Q: What does DFT-r2SCAN give for the Ir_Hf defect in monoclinic HfO2 (net spin 0 μB at charge -5 and 1 μB at charge -6, in a metastable form at charge -5) (remark: the same atoms are lower as another defect; an unsure charge correction; one charge would lose its carrier to a band; from an extrapolated curve; such values missed their lab check)?
A: The energy released on relaxing charge state -6 from the equilibrium geometry of charge state -5 to its own is 1.33 eV and the Huang–Rhys factor in charge state -6, starting from the geometry of charge state -5 is 53.

Q: What does DFT-HSE06 give for the v_Si defect in beta-Si3N4 (net spin 0 μB at charge -2 and 1 μB at charge -3) (remark: a lower electronic state was found; such values missed their lab check)?
A: The energy released on relaxing charge state -2 from the equilibrium geometry of charge state -3 to its own is 2.31 eV and the energy released on relaxing charge state -3 from the equilibrium geometry of charge state -2 to its own is 3.06 eV.

Q: What does DFT-HSE06 give for the Ir_i defect in α-quartz SiO2 (space group P3221) (net spin 0 μB at charge -1 and 1 μB at charge -2, in a metastable form at charge -2) (remark: such values missed their lab check)?
A: The energy released on relaxing charge state -1 from the equilibrium geometry of charge state -2 to its own is 1.63 eV.

Q: What does HISS give for the v_O–v_In center in InGaZnO4 (space group P2/m) (with its cations ordered, on the In site with 6 O neighbours at a mean 2.19 Å and the O site with 3 In + 1 Zn neighbours at a mean 2.12 Å, net spin 1 μB at charge 0 and 0 μB at charge -1) (remark: such values missed their lab check)?
A: The energy released on relaxing charge state 0 from the equilibrium geometry of charge state -1 to its own is 1.27 eV, the Huang–Rhys factor in charge state 0, starting from the geometry of charge state -1 is 39, the effective phonon energy ħΩ in charge state 0, along the 0/-1 configuration coordinate is 28 meV, the energy released on relaxing charge state -1 from the equilibrium geometry of charge state 0 to its own is 1.37 eV, the Huang–Rhys factor in charge state -1, starting from the geometry of charge state 0 is 37 and the effective phonon energy ħΩ in charge state -1, along the 0/-1 configuration coordinate is 33 meV.

Task: estimate the DFT-HSE06 result for the Br_O defect in sapphire (Al2O3) (net spin 0 μB at charge +1 and 1 μB at charge 0) (remark: one charge is never the lowest (negative U); from an extrapolated curve; such values missed their lab check).
Answer: energy released on relaxing charge state 0 from the equilibrium geometry of charge state +1 to its own 2.55 eV

Q: What does DFT-r2SCAN give for As on Si's site next to Se on Si's site in diamond cubic Si (space group Fd-3m) (net spin 0 μB at charge +1 and 1 μB at charge 0) (remark: depends on the cell's size; such values missed their lab check)?
A: The energy released on relaxing charge state +1 from the equilibrium geometry of charge state 0 to its own is 0.03 eV, the Huang–Rhys factor in charge state +1, starting from the geometry of charge state 0 is 1.1, the effective phonon energy ħΩ in charge state +1, along the +1/0 configuration coordinate is 25 meV, the energy released on relaxing charge state 0 from the equilibrium geometry of charge state +1 to its own is 0.03 eV, the Huang–Rhys factor in charge state 0, starting from the geometry of charge state +1 is 1.1 and the effective phonon energy ħΩ in charge state 0, along the +1/0 configuration coordinate is 25 meV.

Q: What does DD-r2SCAN give for Zr on Al's site in wurtzite AlN (space group P63mc) (net spin 0 μB at charge +1 and 1 μB at charge 0) (remark: such values missed their lab check)?
A: The energy released on relaxing charge state +1 from the equilibrium geometry of charge state 0 to its own is 0.85 eV, the Huang–Rhys factor in charge state +1, starting from the geometry of charge state 0 is 16, the effective phonon energy ħΩ in charge state +1, along the +1/0 configuration coordinate is 44 meV, the energy released on relaxing charge state 0 from the equilibrium geometry of charge state +1 to its own is 0.82 eV, the Huang–Rhys factor in charge state 0, starting from the geometry of charge state +1 is 17 and the effective phonon energy ħΩ in charge state 0, along the +1/0 configuration coordinate is 42 meV.

Q: What does HISS give for the v_N–In_Ga center in wurtzite GaN (net spin 0 μB at charge +1 and 1 μB at charge 0) (remark: such values missed their lab check)?
A: The energy released on relaxing charge state +1 from the equilibrium geometry of charge state 0 to its own is 0.76 eV, the Huang–Rhys factor in charge state +1, starting from the geometry of charge state 0 is 25, the effective phonon energy ħΩ in charge state +1, along the +1/0 configuration coordinate is 27 meV, the energy released on relaxing charge state 0 from the equilibrium geometry of charge state +1 to its own is 0.72 eV, the Huang–Rhys factor in charge state 0, starting from the geometry of charge state +1 is 22 and the effective phonon energy ħΩ in charge state 0, along the +1/0 configuration coordinate is 28 meV.

Q: What does HISS give for Ir on Si's site in 4H-SiC (space group P63mc) (on the hexagonal site of Si, net spin 2 μB at charge -1 and 3 μB at charge -2) (remark: such values missed their lab check)?
A: The energy released on relaxing charge state -1 from the equilibrium geometry of charge state -2 to its own is 0.32 eV, the Huang–Rhys factor in charge state -1, starting from the geometry of charge state -2 is 4.2, the effective phonon energy ħΩ in charge state -1, along the -1/-2 configuration coordinate is 66 meV, the energy released on relaxing charge state -2 from the equilibrium geometry of charge state -1 to its own is 0.32 eV, the Huang–Rhys factor in charge state -2, starting from the geometry of charge state -1 is 4.2 and the effective phonon energy ħΩ in charge state -2, along the -1/-2 configuration coordinate is 67 meV.